Simulation summary

r2SCAN+U shifted to the HSE06 gap run on KMnMo2O8 in P-1 finished: optical absorption edge at 1 μm⁻¹ (direct transitions only) = 3.28 eV, calculated offset of the absorption onset above the band gap = 0.10 eV, optical absorption edge at 10 μm⁻¹ (direct transitions only) = 4.62 eV, absorption coefficient at 589 nm from direct transitions = 0.00 per μm, theoretical maximum power conversion efficiency of a 0.5 μm thick solar cell from direct absorption = 1.3 %
r2SCAN shifted to the HSE06 gap run on LiBeAsO4 in I-4 finished: optical absorption edge at 1 μm⁻¹ (direct transitions only) = 6.89 eV, calculated offset of the absorption onset above the band gap = 0.27 eV, optical absorption edge at 10 μm⁻¹ (direct transitions only) = 7.27 eV, absorption coefficient at 589 nm from direct transitions = 0.00 per μm, theoretical maximum power conversion efficiency of a 0.5 μm thick solar cell from direct absorption = 0.0 %
r2SCAN shifted to the HSE06 gap run on Cs2RbZrOF5 in I4mm finished: optical absorption edge at 1 μm⁻¹ (direct transitions only) = 6.65 eV, calculated offset of the absorption onset above the band gap = 0.25 eV, optical absorption edge at 10 μm⁻¹ (direct transitions only) = 7.50 eV, absorption coefficient at 589 nm from direct transitions = 0.00 per μm, theoretical maximum power conversion efficiency of a 0.5 μm thick solar cell from direct absorption = 0.0 %
r2SCAN+rVV10 shifted to the HSE06 gap run on Tl2AuInBr6 in P1 finished: optical absorption edge at 1 μm⁻¹ (direct transitions only) = 3.12 eV, calculated offset of the absorption onset above the band gap = 0.36 eV, optical absorption edge at 10 μm⁻¹ (direct transitions only) = 3.63 eV, absorption coefficient at 589 nm from direct transitions = 0.00 per μm, theoretical maximum power conversion efficiency of a 0.5 μm thick solar cell from direct absorption = 2.9 %